First-principles data

Q: What does GGA-PBEsol give for BaSb2 (space group I41/amd)?
A: The lattice constant a is 6.420 Å, the lattice constant c is 9.214 Å, the density is 6.661 g/cm³, the mean distance to the nearest neighbour is 3.397 Å and the mean distance from Sb to its 6 nearest neighbours is 3.226 Å.

Task: estimate the GGA-PBEsol result for a (0001)-oriented film of Mn2Ga2Si (film thickness ~10 Å, plane indexed on the ordered lattice).
Answer: lattice constant a 3.996 Å, mean distance to the nearest neighbour 2.426 Å and height between the outermost atoms 8.821 Å

Task: estimate the r²SCAN result for Y4Ni6TlInGe8 (space group I-42m) (remark: doubtful: the k-mesh, or the interpolation on it, may be too coarse).
Answer: lattice constant a 5.788 Å and lattice constant c 20.61 Å

Task: estimate the r²SCAN+D3(BJ) result for a gallium-on-indium substitution (site 2 of 6) in In6Se5S (space group P3m1) (1 of 18 replaced).
Answer: lattice constant a 3.984 Å, lattice constant c 25.07 Å, mean distance from the doped site to its 4 nearest neighbours 2.513 Å and change in volume per atom -0.959 %